Calculations on Zr2NiAuIn (space group Cmmm) with r²SCAN (remark: doubtful: it includes the strain energy of another functional's geometry) yield a ΔHf of -0.59 eV atom⁻¹. Calculations on hexagonal Zr2Co12P7 (space group P-6) with PBE yield a ΔHf of -0.81 eV atom⁻¹. Calculations on rhombohedral HfMoCN (space group R3m) with r²SCAN+rVV10 (remark: doubtful: it includes the strain energy of another functional's geometry) yield a ΔHf of -0.96 eV atom⁻¹. With PBEsol, we obtain for trigonal ordered Ga0.5Al0.5N (space group P3m1) a ΔHf of -1.07 eV atom⁻¹.